At the PBEsol level, Cd5 Cu1 O6 in P31m (remark: doubtful) shows a density of states within about 0.4 eV of the Fermi energy of 0.323 states/eV per atom and a spin polarization ratio near the Fermi energy of -69.48 %.

According to LDA, CoPt4Pd3Si8 in Pm (+2.4% uniaxial strain along [100]) has a density of states within about 0.4 eV of the Fermi energy of 0.262 states/eV per atom.

At the r²SCAN level, Cd1 Co3 N1 in Pm-3m (spins ferromagnetic) shows a density of states within about 0.4 eV of the Fermi energy of 0.580 states/eV per atom, a spin polarization ratio near the Fermi energy of -57.14 % and a largest atomic spin magnetic moment of 1.258 Bohr magnetons.

According to BLYP, Ir1 O4 Ru1 in P-421m (-3% biaxial strain in the (110) plane) has a density of states within about 0.4 eV of the Fermi energy of 0.467 states/eV per atom.